Calculated properties

We ran DFT-PBEsol on Bi1 Ga1 Nb6 (Pm-3) and found that its mass density is 9.741 g/cm^3, its mean nearest-neighbour distance is 2.623 Å, its unit cell dimension a is 5.224 Å and its Ga-site bond length averaged over the 12 nearest neighbours is 2.901 Å. When Hf1 Ru2 Si1 (Fm-3m) is calculated with DFT-r2SCAN, the mass density is 11.72 g/cm^3, the mean nearest-neighbour distance is 2.660 Å, the unit cell dimension a is 6.142 Å and the Hf-site bond length averaged over the 8 nearest neighbours is 2.660 Å. We ran DFT-r2SCAN on LiZn3 (P63/mmc) and found that its mass density is 6.122 g/cm^3, its mean nearest-neighbour distance is 2.661 Å, its unit cell dimension a is 5.435 Å, its lattice parameter c is 4.306 Å and its Li-site bond length averaged over the 12 nearest neighbours is 2.689 Å. When LaRhGe (P4/nmm) is calculated with DFT-r2SCAN, the mass density is 7.890 g/cm^3, the mean nearest-neighbour distance is 2.736 Å, the unit cell dimension a is 4.228 Å, the lattice parameter c is 7.403 Å and the Rh-site bond length averaged over the 4 nearest neighbours is 2.544 Å. We ran DFT-PBEsol on RbTaSI4 (C2) and found that its mass density is 5.248 g/cm^3, its mean nearest-neighbour distance is 2.736 Å, its unit cell dimension a is 13.93 Å, its unit-cell edge length b is 4.798 Å, its lattice parameter c is 7.997 Å and its angle between the a and c axes of the conventional cell is 107.4 °. When K2 P1 Sb1 Sn2 (P3m1) is calculated with DFT-HSE06, the mass density is 3.906 g/cm^3, the mean nearest-neighbour distance is 2.983 Å, the unit cell dimension a is 4.199 Å, the lattice parameter c is 13.04 Å and the mean radius of the first coordination shell around the potassium site is 3.793 Å. When Cu1 O3 Ta1 (R-3) is calculated with DFT-HSE06, the mass density is 8.060 g/cm^3, the mean nearest-neighbour distance is 1.963 Å, the unit cell dimension a is 5.299 Å, the lattice parameter c is 14.87 Å and the Ta-site bond length averaged over the 3 nearest neighbours is 1.932 Å. We ran DFT-PBEsol on Ni3 Sr1 (R-3m) and found that its mass density is 6.226 g/cm^3, its mean nearest-neighbour distance is 2.452 Å, its unit cell dimension a is 4.017 Å, its lattice parameter c is 15.10 Å and its Sr-site bond length averaged over the 2 nearest neighbours is 2.797 Å.